* barium trisulfide (100) surface (Aea2), 10.3 Å thick: HSE06 mean NN distance 2.326 Å, slab thickness d between the centres of the outermost atoms 8.831 Å, smallest interatomic separation 2.065 Å
* Au₂Ag (100) surface (Pnma), 11.6 Å thick: MACE-MPA-0 (machine-learned potential) surface energy γ 0.87 J/m^2
* ZrVAg (101) surface (P4/nmm), 11.8 Å thick: r2SCAN average DOS within approximately ±0.2 eV of the Fermi level 0.964 states/eV per atom
* Tl₂MnBr₂Cl₄ (I4/mmm): PET-OMat-S (machine-learned potential) E_form -1.09 eV atom⁻¹
* Ti₃B₄ (Immm): LDA average DOS within approximately ±0.2 eV of the Fermi level 0.363 states/eV per atom
* Ru₄Ir₅ (110) surface (I4/mmm), 11.4 Å thick: HSE06 computed band gap 0.00 eV
* AlSnS₂ (R3̄m), neutral v_Al center, 28-site supercell: LDA average DOS within approximately ±0.4 eV of the Fermi level 0.105 states/eV per atom
* Ti2Nb3CN4 (P-6m2), neutral C interstitial, 40-atom cell, from the pure elements: rev-vdW-DF2 (remark: doubtful: it includes the strain energy of another functional's geometry) energy of formation -0.71 eV
* Ti₅Ga₂Sn (Fmmm), neutral Sn_Ti center (site 3 of 3), 32-site supercell: PBEsol average outward displacement of the defect's nearest neighbors 0.036 Å, maximum host-atom displacement 0.153 Å
* Ge₃SiC₄ (Cm), P_C center (site 3 of 3), 1 in every 16 substituted: PBEsol substitution energy E_sub -0.15 eV
* AgInSbS4 (Imma): r2SCAN a 7.617 Å, unit cell dimension b 7.694 Å, c lattice constant 11.08 Å
* Cd₇ZnSe₅Te₃ (Pm), neutral Teᵢ center, 32-site supercell: PBEsol computed electronic gap between occupied and empty levels 0.130 eV
* Co₃Pt₂Cu₇ (P2/m): r²SCAN+rVV10 (remark: doubtful: it includes the strain energy of another functional's geometry) E_form -0.02 eV atom⁻¹
* Ca₂Cu₄Ga₃Si (P4̄m2): PET-OMAD-S (machine-learned potential) elastic tensor component C44 27.24 GPa, Poisson's ratio (Voigt–Reuss–Hill average) 0.347
* Ag₄Sn (I4/m): WC average DOS within approximately ±0.4 eV of the Fermi level 0.278 states/eV per atom
* Mg4PtSi2 (R-3m), (11-20) surface, 8.8 Å film: optB88-vdW average DOS within approximately ±0.2 eV of the Fermi level 0.432 states/eV per atom
* Mg₂HfPt₃ (P3̄m1): mBEEF average DOS within approximately ±0.4 eV of the Fermi level 0.458 states/eV per atom
* Zn2In2S5 (R3m), sheet, 2 layers: r²SCAN+D3(BJ) cleavage energy Ecl 0.93 J/m^2
* Au₂Cu₂SnSb (100) surface (I4mm), 8.3 Å thick: r²SCAN+D3(BJ)-ATM+SOC (remark: doubtful) average DOS within approximately ±0.2 eV of the Fermi level 0.335 states/eV per atom
* LaPdAg₂In₄ (R3̄m), neutral v_Pd center, 32-atom host supercell, chemical potentials taken from the elemental phases: HSE06 (remark: doubtful: it includes the strain energy of another functional's geometry) energy of formation 1.52 eV
* IrSiTe (100) surface (P2₁/c), 17.3 Å thick: HSE06 IP 5.48 eV
* A15 Cr₃Rh: MS1 average DOS within approximately ±0.4 eV of the Fermi level 1.344 states/eV per atom
* Sc₄Ru₂ZnGa (R3̄m), Al_Zn center, 1 in every 4 substituted: PBEsol average DOS within approximately ±0.4 eV of the Fermi level 0.550 states/eV per atom
* LuHOSe (P2₁/m): HSE06 V/N 16.1 Å³/atom
* Ba₄S₃O (P4̄3m): AM05 isotropic shear modulus μ (Hill approximation) 4.49 GPa, E_VRH 12.92 GPa, largest normal-mode wavenumber at the simulation cell's Brillouin-zone center 279.6 cm^-1, energy relative to the composition-weighted average of BaO and BaS in their F4̄3m forms 31.46 meV/atom, Poisson's ratio (Voigt–Reuss–Hill average) 0.438, aggregate compressional wave velocity VP 3.334 km/s
* Ru₂CoCu₄Al (R3m): r2SCAN a 4.119 Å, c lattice constant 20.23 Å
* In₃Al₂N₅ (Imm2), neutral Inᵢ center, 30-site supercell: LMBJ computed width of the largest electronic gap close to EF 0.836 eV, computed electronic gap between occupied and empty levels 0.000 eV; vs experiment: Al0.40In0.60N (alloy, P63mc): optical gap = 2.3 eV (film, 298 K, apparent gap, high residual carrier concentration, optical transmittance)
* B2 CoGa: HSE06 average DOS within approximately ±0.4 eV of the Fermi level 0.348 states/eV per atom
* Ga₂Al₂P₃Sb (P3m1), neutral v_Sb center, 32-site supercell: PBEsol (remark: doubtful: the moment doesn't fit the electron count, so bands are partly filled on this k-mesh) computed electronic gap between occupied and empty levels 0.000 eV
* SnGe₃ (P2/m): r2SCAN a 7.252 Å, unit cell dimension b 4.179 Å, c lattice constant 7.257 Å, density 5.396 g cm⁻³, mean NN distance 2.510 Å, conventional unit cell angle β 109.6 degrees
* Ca2AuAg (Fm-3m), Pd substituting for Au, 1 in 8: LDA average DOS within approximately ±0.4 eV of the Fermi level 0.616 states/eV per atom
* Mn₃Ga₄ (R3̄m): PBEsol V/N 13.9 Å³/atom